La-substituted polar orthorhombic ZrO2 with La on 6.25% of cation sites and 1.56% of the O sites vacant to compensate it, coherently strained (111) film, +1% biaxial, disorder represented by one Zr30La2O63 quasirandom cell, single ferroelectric domain, 1-axis long, 3-axis parallel to the fluorite-referenced polarization by LDA (remark: not checked against measurements) → elastic tensor component C44 78 GPa, elastic tensor component C55 73 GPa, elastic tensor component C66 103 GPa
gas-phase reaction In(NMe2) → In + NMe2 by a collision-limit estimate on ωB97M(2)//PBE0-D3(BJ) (remark: not checked against measurements; spin-orbit coupling is treated only roughly) → upper-limit estimate of log10(k∞ / s⁻¹) at T = 200 °C -10.7, upper-limit estimate of log10(k∞ / s⁻¹) at T = 300 °C -6.0, upper-limit estimate of log10(k∞ / s⁻¹) at T = 400 °C -2.7